DFT results

Task: estimate the r²SCAN+rVV10 result for GaAsSeS3 [No. 1].
Answer: isochoric specific heat at 298 K 0.420 J/(g K)